## Ta2AlC (P63/mmc), K on Ta's site
DFT-r2SCAN results
remark: not checked against measurements
solution energy of K relative to bulk K and bulk Ta: 5.89 eV

## Ru-Al compound RuAl (Pm-3m, no. 221), cadmium substituting for aluminum
optB86b-vdW on r2SCAN geometries results
remark: not checked against measurements
solution energy of Cd relative to bulk Cd and bulk Al: 2.91 eV

## Nb-Al compound NbAl3 (I4/mmm, no. 139), titanium substituting for niobium
PBEsol on r2SCAN geometries results
remark: not checked against measurements
solution energy of Ti relative to bulk Ti and bulk Nb: 0.14 eV

## W2C (tungsten carbide) (P-31m, no. 162), iridium substituting for tungsten
DFT-r2SCAN results
remark: not checked against measurements
solution energy of Ir relative to bulk Ir and bulk W: 1.12 eV